Computed values

## (2×1)-reconstructed Si(100) with OH/H-capped dimers (one of each per dimer), every OH on the same side of the row, etch step (*Si)2(*SiH)Si(OH) + HBr(g) → (*Si)2(*SiH)SiBr + H2O(g) (HBr replacing OH), 1.18 nm² surface cell
ωB97M-V//r2SCAN+rVV10 results
remark: r2SCAN+rVV10 missed its lab check on barriers; a higher saddle may lie on the way; the saddle covers only a later part of the step; the saddle covers only part of the step
ETS − E_products(ads): 0.70 eV